DFT results

compound & case & method & remark & result \\
\hline
gas-phase reaction Cr(CO)5(py) → Cr(CO)5 + pyridine & py: pyridine & ωB97M(2)//PBE0-D3(BJ) & this method missed its lab check & bond dissociation energy at 298 K (as an enthalpy) 157.3 kJ mol⁻¹ \\
the gas-phase reaction WBr6 → WBr5 + Br & - & PBE0-D3(BJ) & spin-orbit coupling is treated only roughly & bond dissociation energy at 298 K (as an enthalpy) 137.0 kJ mol⁻¹; reaction entropy ΔSr (298 K, 1 bar) 154 J/(mol K) \\